Calculated properties

We ran GGA-PBEsol on tetragonal K$_{2}$CuAuI$_{6}$ (space group #139) (remark: without LO-TO splitting) and found that its highest zone-center phonon frequency is 251 cm⁻¹.
We ran SevenNet-0 (machine-learned potential) on tetragonal Ba$_{2}$RuCdN (space group #123) (remark: without LO-TO splitting) and found that its highest zone-center phonon frequency is 470 cm⁻¹.
We ran PET-OMat-S (machine-learned potential) on orthorhombic YSc$_{2}$Sn$_{4}$ (space group #71) (remark: without LO-TO splitting) and found that its highest zone-center phonon frequency is 223 cm⁻¹.
We ran PET-OMat-S (machine-learned potential) on SbAsTe3 (space group P21/m) (remark: without LO-TO splitting) and found that its highest zone-center phonon frequency is 190 cm⁻¹.
We ran SevenNet-0 (machine-learned potential) on Hf4FeCu3 (space group P4/mmm) (remark: without LO-TO splitting) and found that its highest zone-center phonon frequency is 154 cm⁻¹.
We ran HSEsol on tetragonal Pt$_{2}$Cu$_{3}$ (space group #139) (remark: without LO-TO splitting) and found that its highest zone-center phonon frequency is 246 cm⁻¹.
We ran GGA-PBEsol on Ni8N (space group Fm-3m) (remark: without LO-TO splitting) and found that its highest zone-center phonon frequency is 627 cm⁻¹.
We ran MACE-MPA-0 (machine-learned potential) on orthorhombic WTi$_{3}$O$_{8}$ (space group #71) (remark: without LO-TO splitting) and found that its highest zone-center phonon frequency is 688 cm⁻¹.
When hexagonal Ba$_{5}$Mg$_{6}$ (space group #187) is calculated with PET-OMat-S (machine-learned potential) (remark: without LO-TO splitting), the highest zone-center phonon frequency is 229 cm⁻¹.
When tetragonal Sr$_{4}$MgS$_{5}$ (space group #139) is calculated with GGA-PBEsol (remark: without LO-TO splitting), the highest zone-center phonon frequency is 341 cm⁻¹.
When monoclinic C$_{7}$H$_{10}$O$_{5}$ (space group #4) is calculated with HSE06+D3(BJ) (remark: without LO-TO splitting), the highest zone-center phonon frequency is 3397 cm⁻¹.
When PbTa7O9 (space group P4/mmm) is calculated with MACE-MPA-0 (machine-learned potential) (remark: without LO-TO splitting), the highest zone-center phonon frequency is 430 cm⁻¹.
When orthorhombic WNi (space group #51) is calculated with HSE (remark: without LO-TO splitting), the highest zone-center phonon frequency is 249 cm⁻¹.
We ran PET-MAD-S 1.6 (machine-learned potential) on Cu2CdGeSe2Te2 (space group Fmm2) (remark: without LO-TO splitting) and found that its highest zone-center phonon frequency is 234 cm⁻¹.
When tetragonal HfRu$_{4}$Zn$_{2}$Ge (space group #123) is calculated with GGA-PBEsol (remark: without LO-TO splitting), the highest zone-center phonon frequency is 263 cm⁻¹.
We ran vdW-DF-cx on tetragonal PbSiAs$_{2}$ (space group #122) (remark: without LO-TO splitting) and found that its highest zone-center phonon frequency is 402 cm⁻¹.
When KH2PO3Se (space group Cm) is calculated with MACE-MPA-0 (machine-learned potential) (remark: without LO-TO splitting), the highest zone-center phonon frequency is 2729 cm⁻¹.
We ran GGA-PBEsol on rhombohedral InGa$_{3}$Al$_{3}$P$_{7}$ (space group #160) (remark: without LO-TO splitting) and found that its highest zone-center phonon frequency is 467 cm⁻¹.
When rhombohedral LiBrF$_{6}$ (space group #166) is calculated with GGA-PBEsol (remark: without LO-TO splitting), the highest zone-center phonon frequency is 572 cm⁻¹.
We ran PET-MAD-S 1.6 (machine-learned potential) on tetragonal Cu$_{3}$Al$_{3}$SiSe$_{8}$ (space group #81) (remark: without LO-TO splitting) and found that its highest zone-center phonon frequency is 423 cm⁻¹.
When tetragonal Cu$_{6}$Fe$_{2}$GeS$_{8}$ (space group #115) is calculated with MACE-MPA-0 (machine-learned potential) (remark: not the ground state; without LO-TO splitting), the highest zone-center phonon frequency is 348 cm⁻¹.
When tetragonal Be$_{2}$Mg$_{3}$SSe$_{4}$ (space group #119) is calculated with GGA-PBEsol (remark: without LO-TO splitting), the highest zone-center phonon frequency is 522 cm⁻¹.
When cubic Fe$_{2}$Al$_{3}$Ga (space group #227) is calculated with SevenNet-l3i5 (machine-learned potential) (remark: without LO-TO splitting), the highest zone-center phonon frequency is 327 cm⁻¹.
We ran rVV10 on monoclinic C$_{4}$F$_{12}$O$_{5}$Sb$_{2}$ (space group #15) (P = 4 GPa) (remark: without LO-TO splitting) and found that its highest zone-center phonon frequency is 1579 cm⁻¹.